DFT results

## tetragonal Al2Pt2SiZn (#115)
DFT-r2SCAN results
heat of formation: -0.74 eV atom⁻¹

## rhombohedral AsCuO3 (#161), without spin polarization
DFT-r2SCAN results
heat of formation: -0.84 eV atom⁻¹

## hexagonal C2MoTi (#194)
DFT-r2SCAN results
heat of formation: -0.63 eV atom⁻¹

## antiperovskite Sc3InN (Pm-3m)
DFT-PBEsol results
heat of formation: -1.23 eV atom⁻¹

## A-type scandium oxide
DFT-HSE06 results
heat of formation: -3.59 eV atom⁻¹
experiment: Sc2O3 (Ia-3): formation enthalpy = -1909.9 kJ/mol (298 K)

## Au3ScBr6 (P312)
DFT-r2SCAN results
heat of formation: -0.83 eV atom⁻¹

## YSBr (Pmmn)
HSE06+D3 results
heat of formation: -2.29 eV atom⁻¹

## CsGeIBr2 (P31)
r2SCAN+rVV10 results
heat of formation: -1.13 eV atom⁻¹

## ErMgGa (P-62m)
DFT-r2SCAN results
heat of formation: -0.56 eV atom⁻¹

## rock-salt SrS (Fm-3m)
HSE06+D3 results
heat of formation: -2.48 eV atom⁻¹
experiment: formation enthalpy = -108.3 kcal/mol (298 K)

## trigonal Be2F8K3Na (#164)
r2SCAN+rVV10 results
heat of formation: -3.34 eV atom⁻¹

## GdCo2NiB2 (Cmmm)
DFT-r2SCAN results
heat of formation: -0.40 eV atom⁻¹

## orthorhombic AgNa3S2 (#72)
DFT-HSE06 results
heat of formation: -0.97 eV atom⁻¹

## triclinic AuI4O12Rb (#1)
DFT-r2SCAN results
heat of formation: -0.45 eV atom⁻¹

## Nb2CCl2 (P-3m1)
r2SCAN+rVV10 results
heat of formation: -1.25 eV atom⁻¹

## orthorhombic HfPt6Ta (#25)
DFT-PBE results
heat of formation: -0.85 eV atom⁻¹

## (HF)3(NF3) (P21)
r2SCAN+D4 results
heat of formation: -1.21 eV atom⁻¹

## SrPd (Fm-3m), no spin
DFT-r2SCAN results
heat of formation: -0.42 eV atom⁻¹

## rhombohedral AsCuTe2 (#160)
DFT-HSE06 results
heat of formation: 0.00 eV atom⁻¹

## HgTaVO6 (Cm)
r2SCAN+D4 results
heat of formation: -2.28 eV atom⁻¹

## cubic rhenium sulfide selenide (ReSeS) (#216), without spin polarization
r2SCAN+rVV10 results
heat of formation: -0.57 eV atom⁻¹

## TbTl (P4/mmm)
DFT-r2SCAN results
heat of formation: -0.47 eV atom⁻¹

## Dy2Ti2O7 (Fd-3m)
DFT-r2SCAN results
heat of formation: -3.67 eV atom⁻¹

## tetragonal Mn4Si7 (#116)
DFT-r2SCAN results
heat of formation: -0.24 eV atom⁻¹
experiment: formation enthalpy = -308.5 kJ/mol (298 K)

## TlFeSe2 (I-4m2)
DFT-r2SCAN results
heat of formation: -0.43 eV atom⁻¹

## I-copper(I) tetrathiomolybdate
r2SCAN+D4 results
heat of formation: -0.53 eV atom⁻¹

## CsVWO6 (C2)
DFT-r2SCAN results
heat of formation: -2.47 eV atom⁻¹

## tetragonal AlLiPd2 (#139)
DFT-r2SCAN results
heat of formation: -0.81 eV atom⁻¹

## monoclinic Br6KNb (#8)
r2SCAN+rVV10 results
heat of formation: -1.25 eV atom⁻¹

## Ba2BiAs2 (Immm)
PBE+D3 results
heat of formation: -0.92 eV atom⁻¹

## tetragonal Mo2Si3 (#139)
DFT-r2SCAN results
heat of formation: -0.25 eV atom⁻¹

## Cu3HgTeI3 (C2221)
r2SCAN+rVV10 results
heat of formation: -0.16 eV atom⁻¹